the reaction RuO2* → RuO* + O* on Ru(0001) precovered with 5.9 N per nm² (1.02 nm² cell) was studied in optB88-vdW//rev-vdW-DF2 (remark: the same calculation in rev-vdW-DF2 missed its lab check on clean surfaces' barriers; any barrier to entering the layer is left out), where its energy of the transition state relative to the gas-phase reactant equals -3.53 eV. Within rev-vdW-DF2, the reaction MoO2Br2* → MoO2Br* + Br* on Mo(110) precovered with 6.2 O per nm² (1.12 nm² cell) (remark: this method missed its lab check on clean surfaces' barriers; the layer rearranges into a higher form than its reference, and a lower one may exist) is found to have an energy of the transition state relative to the gas-phase reactant of -3.85 eV and an energy of the transition state less that on the clean surface, both relative to the gas of 1.33 eV. Within rev-vdW-DF2, Ir(CH₂CHCH₂)(CO)₃(a) → Ir(CH₂CHCH₂)(CO)₂(a) + CO(a) on the iridium (111) surface (remark: this method missed its lab check; it probably has a faster way to split) is found to have an energy of the transition state relative to the gas-phase reactant of -3.84 eV. the loss of one Cl atom from adsorbed SiCl₃CH₂CHCH₂ to the Co/Si-terminated CoSi(100) surface, leaving SiCl₂CH₂CHCH₂* and Cl* was studied in RPBE//rev-vdW-DF2 (remark: DFT didn't follow the whole path), where its energy of the transition state relative to the gas-phase reactant equals 0.34 eV. the reaction Rh(acac)(CO)2* → Rh(CO)2* + acac* on Rh(111) precovered with 23.5 B per nm² (1.57 nm² cell, acac: acetylacetonate) was studied in optB88-vdW//rev-vdW-DF2 (remark: the same calculation in rev-vdW-DF2 missed its lab check on clean surfaces' barriers; the layer has a lower arrangement that the search missed; the saddle has no imaginary mode on a rigid slab; the surface itself rearranges; the search may have missed a lower arrangement of the layer), where its energy of the transition state relative to the gas-phase reactant equals -1.73 eV. the reaction C2H6* → 2 CH3* on Si-terminated C54-TiSi2(111) was studied in RPBE//rev-vdW-DF2, where its energy of the transition state relative to the gas-phase reactant equals 2.78 eV. cleavage of iodine from surface-bound MoOI₄, with MoOI₃ and I both staying adsorbed, on tetragonal MoSi₂(112) terminated by silicon was studied in r²SCAN+rVV10//rev-vdW-DF2 (remark: the same calculation in rev-vdW-DF2 missed its lab check), where its energy of the transition state relative to the gas-phase reactant equals -4.54 eV. SiBr₂Cl₂* → SiBrCl₂* + Br* on Si-terminated TiSi(210) (b < c < a) was studied in RPBE//rev-vdW-DF2 (remark: the saddle is mainly another motion than the bond's breaking), where its energy of the transition state relative to the gas-phase reactant equals 0.47 eV. Within RPBE//rev-vdW-DF2, the reaction Ni(CO)4* → Ni(CO)3* + CO* on Al/Ni-terminated NiAl(110) precovered with 6.4 CO per nm² (cell cross-section 0.94 nm^2) (remark: any barrier to entering the layer is left out) is found to have an energy of the transition state relative to the gas-phase reactant of 2.09 eV.